## Ca3MgTe4 (Cmmm)
HSEsol results
enthalpy of formation: -1.62 eV/atom

## RbSbS3 (P21)
r2SCAN+rVV10 results
enthalpy of formation: -0.66 eV/atom